DFT results

Within r2SCAN+rVV10, monolayer arsenene supported on NiAl(110) (remark: the sheet didn't stay whole) is found to have a unrelaxed work of separation of 1.36 J/m², a spacing of 2.34 Å, a work function of the contact of 4.90 eV and a change of vacuum level on adding the sheet of -0.643 eV.
monolayer arsenene supported on Mo(110) was studied in r2SCAN+rVV10, where its unrelaxed work of separation equals 1.96 J/m², its spacing equals 2.38 Å, its work function of the contact equals 4.74 eV and its change of vacuum level on adding the sheet equals -0.212 eV.